## Ca2Ir3Si5 in C2/c
r2SCAN meta-GGA results
permittivity at 633 nm (ε1): 2.2
permittivity at 633 nm (ε2): 16

## Zr3Ir2CuZnGa2 in Amm2
r2SCAN meta-GGA results
permittivity at 633 nm (ε1): 0.92
permittivity at 633 nm (ε2): 24

## Sn$_4$Rh$_4$Mg$_3$ in Immm
r2SCAN meta-GGA results
permittivity at 633 nm (ε1): -0.79
permittivity at 633 nm (ε2): 17

## ZrNbAs in Pnma
r2SCAN meta-GGA results
permittivity at 633 nm (ε1): 4.1
permittivity at 633 nm (ε2): 24